Simulation summary

Crystal; Space group; Theory; Result
YMg3Cu2; P63/mmc; DFT-r2SCAN; "shear modulus 26.3 GPa; Young's modulus 68.9 GPa; Poisson ratio 0.31; density 4.11 g/cm³; hydrostatic bulk modulus 60.1 GPa; universal anisotropy index 0.03"
cubic ScNiRhZn; F4̄3m, #216; DFT-r2SCAN; "electrons per atom (filled shells, Sc 3d) 2.0; band centre from the Fermi level (filled shells, Sc 3d) -2.77 eV; electrons per atom (filled shells, Ni 3d) 8.9; band centre from the Fermi level (filled shells, Ni 3d) -2.11 eV; electrons per atom (filled shells, Rh 4d) 8.6; band centre from the Fermi level (filled shells, Rh 4d) -2.85 eV"
cubic Sc₄Rh₇Sn₆; Im3̄m, #229; DFT-r2SCAN; calculated band gap 0.0 eV
tetragonal SrY₃V₄O₁₆; P4̄m2, #115; DFT-r2SCAN; "mean Bader basin volume (Sr) 14.8 Å³; mean Bader basin volume (Y) 12.3 Å³; mean Bader basin volume (V) 7.5 Å³; mean Bader basin volume (O) 15.6 Å³"
orthorhombic BaYAuTe₂S; Cmcm, #63; r2SCAN+rVV10; "field gradient Vzz (Te) 23.2 ×10²¹ V/m²; field gradient's asymmetry (Te) 0.04; field gradient Vzz (S) 6.93 ×10²¹ V/m²; field gradient's asymmetry (S) 0.68; quadrupole coupling size (S) 11.6 MHz; highest NQR line (S) 6.25 MHz"
Y8NTe4S3; R-3m; DFT-r2SCAN; "nearest neighbours (Y–N) 2.52 Å; nearest neighbours (Y–S) 2.71 Å; nearest neighbours (Y–Te) 3.08 Å"
orthorhombic SrMg₄Ni; Pmma, #51; DFT-r2SCAN; "width of hyperbolic range 0.00 eV; mean interband ε2 from 800 to 2500 nm 36"
Cs2CoCl4; Pnma; r2SCAN+U+rVV10; net magnetic moment 0.0 μB/atom
orthorhombic Ca₃Pd₂Zn₃; Cmcm, #63; DFT-r2SCAN; "mean Bader basin volume (Ca) 15.1 Å³; mean Bader basin volume (Pd) 28.3 Å³; mean Bader basin volume (Zn) 23.7 Å³"
monoclinic NaAg₂NiF₆; P2₁/c, #14; DFT-HSE06; calculated gap of one spin 4.78 eV
monoclinic Li₃NdPm₂Te₆; C2/m, #12; r2SCAN+rVV10; "electron mass (along a) 0.36 m_e; electron mass (along b) 0.36 m_e; electron mass (normal to the ab plane) 0.44 m_e"
tetragonal Ca₂FeIr₄Si₃; P4̄m2, #115; DFT-r2SCAN; "nearest neighbours (Ir–Si) 2.40 Å; nearest neighbours (Fe–Ir) 2.43 Å; nearest neighbours (Ca–Ir) 3.14 Å"